DFT results

With HSE06, we obtain for the (001) facet of zirconium cobalt phosphide ZrCo<sub>4</sub>P<sub>2</sub> (P4<sub>2</sub>/mnm, #136) (film thickness 8.7 Å) a calculated bandgap of 0.00 eV. Calculations on the (100) facet of Mo<sub>2</sub>CoNi intermetallic (I4/mmm, #139) (film thickness 5.5 Å) with r2SCAN yield a calculated bandgap of 0.00 eV. Calculations on MgCu<sub>2</sub>SiSe<sub>3</sub>Te (Cm, #8) with HSE06 yield a calculated bandgap of 1.82 eV. Calculations on In4GaP4As (I-4m2) with HSE06 yield a calculated bandgap of 1.31 eV.